formula  space group  case  method  result
C1 In2 Ti1  P4/nmm  -  DFT-r2SCAN  formation energy from the elements -0.31 eV atom⁻¹
W10O3N15  Cm  -  DFT-HSE06  V/N 10.2 A^3/atom
Ti4CoIr  P3m1  -  DFT-r2SCAN  calculated density 8.17 g/cm^3; energy relative to competing phases 79 meV/atom; atomization energy per atom 5.56 eV atom⁻¹; density of states at the Fermi energy 0.72 per eV per atom
Ba2 Cu1 Te3  P-1  -  DFT-r2SCAN  net magnetization 0.00 μB/atom
Fe2 Li2 O9 Ru2  P3c1  (10-14) surface plane  DFT-r2SCAN  E_surf 1.41 J m⁻²
B2 Be1 C2  Pmmn  -  DFT-r2SCAN  shear modulus G 163 GPa; Young's modulus of elasticity 386 GPa
La2 Ni1 S6 Zn1  P-1  -  r²SCAN+rVV10  V/N 20.5 A^3/atom
Ir4 Mn7 Pt1  P-4m2  -  DFT-r2SCAN  formation energy from the elements -0.45 eV atom⁻¹